Computed values

second transition state in the aqueous cleavage of the Si-Si bond of Si(OH)F-Si on an edge of a ten-atom cage cut from silicon and capped with H, as on a (100) face (a cluster model of silicon) by HF2⁻, 3 further explicit waters, etchant at 1 mol/L, associative path; at this point: Si-Si breaks
functional: ωB97M-V/SMD//B3LYP-D4
Si-Si Wiberg bond order (bond to the leaving group): 0.08
intrinsic atomic orbital charge on the central Si: 1.63 e
intrinsic atomic orbital charge on the leaving Si: -0.43 e

C40 NbSi2 (P6222)
functional: r2SCAN + spin-orbit coupling + Boltzmann transport
remark: the same calculation in r2SCAN missed its lab check
electron mean free path at 295 K, as ρλ over the phonon-limited resistivity (along a): 5.03 nm
electron mean free path at 295 K, as ρλ over the phonon-limited resistivity (along c): 9.46 nm
current-weighted electron mean free path at 295 K (along a): 5.83 nm
current-weighted electron mean free path at 295 K (along c): 12.3 nm

protonolysis reaction Al(CH$_{3}$)$_{3}$(g) + N$_{2}$H$_{4}$(g) → Al(NH$_{2}$NH)(CH$_{3}$)$_{2}$(g) + CH$_{4}$(g)
functional: ωB97X-D3(BJ)
Al-N distance (new bond in the first product): 1.84 Å
Al-N Mayer bond order (new bond in the first product): 1.37
Hirshfeld charge on the Al in the first product: 0.52 e
H-C distance (new bond in the second product): 1.10 Å
H-C Mayer bond order (new bond in the second product): 1.00

unimolecular gas-phase decomposition of TiF$_{4}$(C$_{2}$H$_{4}$) to TiF$_{4}$ + C$_{2}$H$_{4}$
functional: B2GP-PLYP-D3(BJ)//ωB97X-D3(BJ)
remark: not checked against measurements
bond dissociation energy at 0 K: 0.16 eV

wurtzite GaN (P63mc), interstitial W, in its lowest form at each charge
functional: HSE06
remark: not checked against measurements
relaxation volume (charge +2, Fermi level at the valence band top): 23.0 Å³
relaxation volume (charge +2, Fermi level at the conduction band bottom): 35.2 Å³
slope of the formation energy with tensile biaxial strain in the (001) plane (charge +2, Fermi level at the valence band top): -294 meV/%
slope of the formation energy with tensile strain under uniaxial stress along [100] (charge +2, Fermi level at the valence band top, minimum over orientations): -131 meV/%
slope of the formation energy with tensile strain under uniaxial stress along [100] (charge +2, Fermi level at the valence band top, maximum over orientations): -84 meV/%

isolated C⁰–Au⁰ atom pair, lowest electronic state found, relative to the separate atoms
functional: scalar-relativistic Hartree-Fock
remark: not checked against measurements
interaction energy (1.1 Å apart): 28.68 eV
interaction energy (1.2 Å apart): 17.09 eV
interaction energy (1.3 Å apart): 9.987 eV
interaction energy (1.4 Å apart): 5.618 eV
interaction energy (1.5 Å apart): 2.952 eV
interaction energy (1.6 Å apart): 1.321 eV

In-Ga-O in the amorphous phase (In:Ga at. ratio 1:5), O atom (bonded to 1 In and 2 Ga at 1.86 to 2.16 Å), defect-free, quenched sample 2
functional: HSE06 on r2SCAN geometries
remark: such values missed their lab check; a learned potential made the glass
quadrupole coupling C_Q of ¹⁷O: 5.89 MHz

methylated amorphous SiO2 (a model of SiOCH), with 2.8 Si-CH3 and 1.4 OH per nm², reaction [C4H9O3P]H* + RuO4 → [C4H9O3P]ORuO2(OH)* at a full inhibitor layer of butylphosphonic acid (bound by BuPO3H2 + OH* → PC4H10O3* + H2O; 0.7 per nm²), 1.45 nm² cell
functional: r2SCAN+rVV10
remark: one patch of a glass that a learned potential made; the slab may have a lower form
Bader charge of the reacting C atom at the transition state: -0.09 e
Bader charge of the reacting H atom at the transition state: 0.37 e